DFT results

compound; space group; method; cell volume per atom [A^3/atom]
LaYAuZn; P4mm; MACE-MPA-0 (machine-learned potential); 25.1
CaZrPt2; P4/mmm; PBEsol; 19.8